Computed values

crystal & space group & method & calculated band gap [eV] \\
\hline
Ta2W2Ru & P-1 & hybrid DFT (HSE06) & 0.00 \\
Mg1 Ni2 Zr1 & Amm2, no. 38 & HSEsol+SOC & 0.00 \\